When 4H hexagonal metallic silver (-1.2% uniaxial strain along [11-20]) is calculated with r2SCAN meta-GGA, the softest optical mode frequency at q = 0 (negative if unstable) is 47.79 cm-1. When Al3PAs2 [I-4m2] (at 2 GPa) is calculated with r2SCAN meta-GGA, the calculated bandgap energy is 1.76 eV. We ran r2SCAN+rVV10 on MgHg2ZnS4 [R3m] and found that its volume is 23.1 Å^3/atom. We ran HLE16 on YSeF (yttrium selenide fluoride) [P6̄m2, hexagonal] and found that its conduction-band effective mass is 0.46 mₑ. When AlGaSe₃ [Cmc2₁, orthorhombic] is calculated with MACE-MPA-0+D3(BJ) (machine-learned potential), the volume is 22.9 Å^3/atom. We ran DFT-LDA on AlVO₄ (aluminum orthovanadate) [Cmcm, orthorhombic] (remark: doubtful) and found that its conduction-band effective mass is 2.19 mₑ. We ran HSE06 hybrid DFT on Cr₄Ru [I4/m, tetragonal] (+1% biaxial strain in the (001) plane) and found that its DOS near EF (about ±0.2 eV) is 0.759 states/eV per atom, its strain energy Es is 4.523 meV per atom and its ⟨σ∥⟩ (tension positive) is 5.894 GPa. We ran rVV10 on MnS₄Sn [P2/m, monoclinic] and found that its E_f is -0.56 eV atom⁻¹. When hcp iridium is calculated with r2SCAN meta-GGA, the lattice parameter a is 2.730 Å, the c is 4.420 Å, the mass per unit volume is 22.37 g/cm^3, the mean nearest-neighbour (NN) spacing is 2.714 Å, the distance from iridium to the closest atom in its first coordination shell is 2.714 Å and the maximum first-shell bond length around iridium is 2.730 Å. In experiments on Ir (fcc, Fm-3m), the density is 22.65 g/cm³ (0 K). When Si₄Ta₃Ti₃ [Amm2, orthorhombic] is calculated with r2SCAN meta-GGA, the room-temperature resistivity is 23.7 uOhm cm. When AgCuGa2O4 [P-6m2] (at 1.5 GPa) is calculated with DFT (PBEsol), the calculated Eg (direct) is 1.175 eV. We ran DFT (PBEsol) on F₃MgTl fluoroperovskite (at 8 GPa) and found that its softest optical mode frequency at q = 0 (negative if unstable) is 118.8 cm-1, its average electronic part of the relative permittivity is 3.429, its long-wavelength refractive index n∞ averaged over polarisation directions is 1.852 and its birefringence Δn (ne − no) is 0.000. We ran BLYP on I₅In₂Tl₃ [C2/m, monoclinic] (remark: doubtful) and found that its conduction-band effective mass is 0.31 mₑ. When SnSi4Ge5 [Imm2] is calculated with DFT-LDA (remark: doubtful: it includes the strain energy of another functional's geometry), the E_f is 0.04 eV atom⁻¹. When SnWS4 [Cm] is calculated with DFT-LDA, the DOS near EF (about ±0.2 eV) is 0.332 states/eV per atom. When Cd₂S₃SeZn₂ [C2, monoclinic] is calculated with WC, the calculated bandgap energy is 1.12 eV.